First-principles data

We ran r2SCAN+D3(BJ) on MgCdHg2Te4 (Pmm2) and found that its atomic volume is 34.4 A^3/atom.
We ran CAM-B3LYP on Cu2In2MgS5 (Cm, No. 8) and found that its calculated band gap is 3.53 eV.
We ran PBEsol on Zr2Ir2Cu (C2/c) and found that its heat of formation is -0.58 eV atom⁻¹.
We ran HSE06 on RhNi3Cu3Al (R3m) and found that its electronic density of states near the Fermi level (within about 0.2 eV) is 0.461 states/eV per atom.
We ran LDA on Lu3Rh2Pt (P4/mmm) and found that its atomic volume is 18.1 A^3/atom.
When Cu2NbTi3 (P4/mmm, No. 123) (under biaxial strain of +2.4% in the (100) plane, other dimensions fixed) is calculated with PET-OMat-S (machine-learned potential), the strain energy per atom is 13.14 meV atom⁻¹ and the avg. in-plane stress (+ = tension) is 5.375 GPa.
When YCu3Al2 (Cmmm) is calculated with BEEF-vdW, the atomic volume is 16.2 A^3/atom.
When MgNbRuAl (F-43m) is calculated with PBEsol (remark: doubtful), the average ε_∞ is 30.01 and the n_avg (long-wavelength limit, mean over directions) is 5.478.
We ran PBE0 on AgNi2IO6 (R3) (remark: not the ground state) and found that its highest spin moment of any atom is 1.778 μB.
When Sn2PtSe6 (C2/m) (+2% biaxial strain in the (001) plane) is calculated with r2SCAN+rVV10, the d_max from Sn to its first coordination shell is 2.742 Å and the out-of-plane strain normal to (001) is -2.119 %.
When Ca5Ni2S12Sr3 (R32, No. 155) (under biaxial strain of -1.6% in the (11-20) plane) is calculated with PET-OMAD-S (machine-learned potential), the atomic volume is 20.7 A^3/atom.
We ran rev-vdW-DF2 on Ge3Se2SnTe2 (Pm, No. 6) and found that its shortest bond length from Ge to its first coordination sphere is 2.581 Å and its d_max from Ge to its first coordination shell is 3.295 Å.